Calculated properties

formula & space group & theory & remark & result \\
\hline
ordered Ba₀.₅Sr₀.₅AgSF & P4mm & r2SCAN with spin–orbit coupling & - & number density of carriers of each sign without doping at 900 K 2e+15 per cm³ \\
AuN₂Te & P1̄ & HSE06 with spin–orbit coupling & - & number density of carriers of each sign without doping at 600 K 4e+15 per cm³; number density of carriers of each sign without doping at 900 K 2.5e+17 per cm³ \\
Ag₂AuAsS₄ & I4̄ & r2SCAN with spin–orbit coupling & The undoped crystal's own electrons and holes change the coefficient by 10 μV/K or more up to 10¹⁸ per cm³ at 300 K, up to 10¹⁹ at 600 K and up to 10²⁰ at 900 K, and the second set's often at heavier doping and lower temperature too. Those values, of which some even have their sign reversed, hang on the gap, and on giving electrons and holes the same relaxation time. r2SCAN usually makes a gap too narrow. HSE06 gives these bands a gap of 0.83 eV & number density of carriers of each sign without doping at 300 K 1e+17 per cm³; number density of carriers of each sign without doping at 600 K 2.8e+18 per cm³; number density of carriers of each sign without doping at 900 K 1.3e+19 per cm³ \\
cementite-type Pd₃Si & - & r2SCAN with spin–orbit coupling & The undoped crystal's own electrons and holes change the coefficient by 10 μV/K or more up to 10²¹ per cm³ at 300 K, up to 10²¹ at 600 K and up to 10²¹ at 900 K, and the second set's often at heavier doping and lower temperature too. Those values, of which some even have their sign reversed, hang on the overlap, and on giving electrons and holes the same relaxation time & number density of carriers of each sign without doping at 300 K 9.6e+20 per cm³; number density of carriers of each sign without doping at 600 K 1.1e+21 per cm³; number density of carriers of each sign without doping at 900 K 1.3e+21 per cm³ \\
titanium rhodium arsenide (TiRhAs) & Pnma & HSE06 with spin–orbit coupling & - & number density of carriers of each sign without doping at 300 K 6.8e+19 per cm³; number density of carriers of each sign without doping at 600 K 1.7e+20 per cm³; number density of carriers of each sign without doping at 900 K 3.2e+20 per cm³ \\
ordered GeSe₀.₅S₀.₅ & Pmc2₁ & HSE06 with spin–orbit coupling & - & number density of carriers of each sign without doping at 900 K 1.5e+16 per cm³ \\
HoNiSb & F-43m & r2SCAN with spin–orbit coupling & The undoped crystal's own electrons and holes change the coefficient by 10 μV/K or more up to 10¹⁹ per cm³ at 600 K and up to 10²⁰ at 900 K, and the second set's often at heavier doping and lower temperature too. Those values hang on the gap, and on giving electrons and holes the same relaxation time. In the DFT code and without spin-orbit coupling, HSE06 gives these bands a gap of 0.44 eV & number density of carriers of each sign without doping at 300 K 2.4e+16 per cm³; number density of carriers of each sign without doping at 600 K 2.9e+18 per cm³; number density of carriers of each sign without doping at 900 K 1.9e+19 per cm³ \\
copper titanium telluride (Cu₂TiTe₃) & C2/m & r2SCAN with spin–orbit coupling & The undoped crystal's own electrons and holes change the coefficient by 10 μV/K or more up to 10²⁰ per cm³ at 300 K, up to 10²⁰ at 600 K and up to 10²⁰ at 900 K, and the second set's often at heavier doping and lower temperature too. Those values hang on the overlap, and on giving electrons and holes the same relaxation time. r2SCAN can close a real gap. HSE06 gives these bands a gap of 0.32 eV & number density of carriers of each sign without doping at 300 K 2.9e+19 per cm³; number density of carriers of each sign without doping at 600 K 8.5e+19 per cm³; number density of carriers of each sign without doping at 900 K 1.7e+20 per cm³ \\
Ba₂Ca₂P₂S & I4/mmm & HSE06 with spin–orbit coupling & - & number density of carriers of each sign without doping at 600 K 1.3e+15 per cm³; number density of carriers of each sign without doping at 900 K 9.9e+16 per cm³ \\
Cu₂C₃S₃ & P1̄ & r2SCAN with spin–orbit coupling & The undoped crystal's own electrons and holes change the coefficient by 10 μV/K or more up to 10²¹ per cm³ at 300 K, up to 10²¹ at 600 K and up to 10²¹ at 900 K, and the second set's often at heavier doping and lower temperature too. Those values, of which some even have their sign reversed, hang on the overlap, and on giving electrons and holes the same relaxation time. r2SCAN can close a real gap. HSE06 gives these bands no gap & number density of carriers of each sign without doping at 300 K 5e+20 per cm³; number density of carriers of each sign without doping at 600 K 5.9e+20 per cm³; number density of carriers of each sign without doping at 900 K 7.5e+20 per cm³ \\
Ru2Ge3 & Pbcn & hybrid DFT (HSE06) & - & number density of carriers of each sign without doping at 600 K 1.6e+16 per cm³; number density of carriers of each sign without doping at 900 K 5e+17 per cm³ \\
titanium disulphide (TiS₂) & R3̄m & HSE06 with spin–orbit coupling & - & number density of carriers of each sign without doping at 300 K 2.2e+14 per cm³; number density of carriers of each sign without doping at 600 K 2.7e+17 per cm³; number density of carriers of each sign without doping at 900 K 3.9e+18 per cm³ \\
copper indium zirconium sulfide (CuInZrS₃) & Cmcm & HSE06 with spin–orbit coupling & - & number density of carriers of each sign without doping at 600 K 1.8e+15 per cm³; number density of carriers of each sign without doping at 900 K 1.4e+17 per cm³ \\
Cd2TeSe & P3m1 & r2SCAN with spin–orbit coupling & The undoped crystal's own electrons and holes change the coefficient by 10 μV/K or more up to 10¹⁸ per cm³ at 600 K and up to 10¹⁹ at 900 K, and the second set's often at heavier doping and lower temperature too. Those values, of which some even have their sign reversed, hang on the gap, and on giving electrons and holes the same relaxation time. r2SCAN usually makes a gap too narrow. HSE06 gives these bands a gap of 0.78 eV & number density of carriers of each sign without doping at 300 K 5.1e+14 per cm³; number density of carriers of each sign without doping at 600 K 1.2e+17 per cm³; number density of carriers of each sign without doping at 900 K 1.1e+18 per cm³ \\
copper chromium sulfide (Cu₂CrS₄) & I4̄2m & r2SCAN with spin–orbit coupling & The undoped crystal's own electrons and holes change the coefficient by 10 μV/K or more up to 10¹⁹ per cm³ at 600 K and up to 10²⁰ at 900 K, and the second set's often at heavier doping and lower temperature too. Those values hang on the gap, and on giving electrons and holes the same relaxation time. r2SCAN usually makes a gap too narrow. HSE06 gives these bands a gap of 1.15 eV & number density of carriers of each sign without doping at 300 K 4.9e+16 per cm³; number density of carriers of each sign without doping at 600 K 7e+18 per cm³; number density of carriers of each sign without doping at 900 K 5.2e+19 per cm³ \\
half-Heusler ScPtSb & F-43m & HSE06 with spin–orbit coupling & - & number density of carriers of each sign without doping at 600 K 4.9e+16 per cm³; number density of carriers of each sign without doping at 900 K 1.1e+18 per cm³ \\
PtS2 & R-3m & HSE06 with spin–orbit coupling & - & number density of carriers of each sign without doping at 900 K 3.4e+16 per cm³ \\
Cu2CdGeSe2S2 & C2 & r2SCAN with spin–orbit coupling & The undoped crystal's own electrons and holes change the coefficient by 10 μV/K or more up to 10¹⁸ per cm³ at 600 K and up to 10¹⁹ at 900 K, and the second set's often at heavier doping and lower temperature too. Those values, of which some even have their sign reversed, hang on the gap, and on giving electrons and holes the same relaxation time. r2SCAN usually makes a gap too narrow. HSE06 gives these bands a gap of 1.18 eV & number density of carriers of each sign without doping at 300 K 1.1e+15 per cm³; number density of carriers of each sign without doping at 600 K 2.9e+17 per cm³; number density of carriers of each sign without doping at 900 K 2.6e+18 per cm³ \\
B2 HfOs & - & HSE06 with spin–orbit coupling & - & number density of carriers of each sign without doping at 300 K 8.1e+20 per cm³; number density of carriers of each sign without doping at 600 K 8.2e+20 per cm³; number density of carriers of each sign without doping at 900 K 8.5e+20 per cm³ \\
RhPSe & P2₁3 & HSE06 with spin–orbit coupling & - & number density of carriers of each sign without doping at 900 K 7.2e+15 per cm³ \\
Bi2Te3 & Fmm2 & r2SCAN with spin–orbit coupling & The undoped crystal's own electrons and holes change the coefficient by 10 μV/K or more up to 10¹⁹ per cm³ at 300 K, up to 10²⁰ at 600 K and up to 10²⁰ at 900 K, and the second set's often at heavier doping and lower temperature too. Those values, of which some even have their sign reversed, hang on the gap, and on giving electrons and holes the same relaxation time. r2SCAN usually makes a gap too narrow. HSE06 gives these bands a gap of 0.18 eV & number density of carriers of each sign without doping at 300 K 1e+18 per cm³; number density of carriers of each sign without doping at 600 K 1.3e+19 per cm³; number density of carriers of each sign without doping at 900 K 3.9e+19 per cm³ \\
Sr2ZnAsP & Cmc21 & r2SCAN with spin–orbit coupling & - & number density of carriers of each sign without doping at 600 K 4.5e+14 per cm³; number density of carriers of each sign without doping at 900 K 4.3e+16 per cm³ \\
Cu2ZnGeTe3S & Cm & r2SCAN with spin–orbit coupling & The undoped crystal's own electrons and holes change the coefficient by 10 μV/K or more up to 10¹⁹ per cm³ at 300 K, up to 10²⁰ at 600 K and up to 10²⁰ at 900 K, and the second set's often at heavier doping and lower temperature too. Those values, of which some even have their sign reversed, hang on the overlap, and on giving electrons and holes the same relaxation time. r2SCAN can close a real gap. HSE06 gives these bands a gap of 0.41 eV & number density of carriers of each sign without doping at 300 K 1.2e+19 per cm³; number density of carriers of each sign without doping at 600 K 2.6e+19 per cm³; number density of carriers of each sign without doping at 900 K 5.4e+19 per cm³ \\
tantalum palladium sulfide (Ta₂PdS₆) & C2/m & r2SCAN with spin–orbit coupling & The undoped crystal's own electrons and holes change the coefficient by 10 μV/K or more up to 10²⁰ per cm³ at 300 K, up to 10²⁰ at 600 K and up to 10²⁰ at 900 K, and the second set's often at heavier doping and lower temperature too. Those values, of which some even have their sign reversed, hang on the overlap, and on giving electrons and holes the same relaxation time. r2SCAN can close a real gap. HSE06 gives these bands a gap of 0.32 eV & number density of carriers of each sign without doping at 300 K 6e+19 per cm³; number density of carriers of each sign without doping at 600 K 1.2e+20 per cm³; number density of carriers of each sign without doping at 900 K 1.9e+20 per cm³ \\